We ran PET-OMat-S (machine-learned potential) on NiAgCu$_2$ (I4/mmm) (remark: without LO-TO splitting) and found that its highest zone-center phonon frequency is 234 cm⁻¹.

We ran PET-MAD-S 1.6 (machine-learned potential) on Au$_2$AgCuIn (R3m) (remark: without LO-TO splitting) and found that its highest zone-center phonon frequency is 195 cm⁻¹.

When Mn$_2$ZnC (R-3m) is calculated with GGA-PBEsol (remark: without LO-TO splitting), the highest zone-center phonon frequency is 662 cm⁻¹.

When Sr$_3$Al$_2$SnGe (Imm2) is calculated with GGA-PBEsol (remark: without LO-TO splitting), the highest zone-center phonon frequency is 388 cm⁻¹.

We ran Stillinger-Weber (force field) on ordered Cd$_{0.5}$Hg$_{0.5}$S$_{0.5}$Se$_{0.5}$ (P3m1) (remark: without LO-TO splitting) and found that its highest zone-center phonon frequency is 357 cm⁻¹.

When Ta$_2$WGe$_3$Si$_3$ (C2) is calculated with PET-MAD-S 1.6 (machine-learned potential) (remark: without LO-TO splitting), the highest zone-center phonon frequency is 355 cm⁻¹.

When Mg$_5$La$_6$Ag (Cmmm) is calculated with GGA-PBEsol (remark: without LO-TO splitting), the highest zone-center phonon frequency is 213 cm⁻¹.

When CaLa$_2$Zn (Immm) is calculated with PET-OMat-S (machine-learned potential) (remark: without LO-TO splitting), the highest zone-center phonon frequency is 138 cm⁻¹.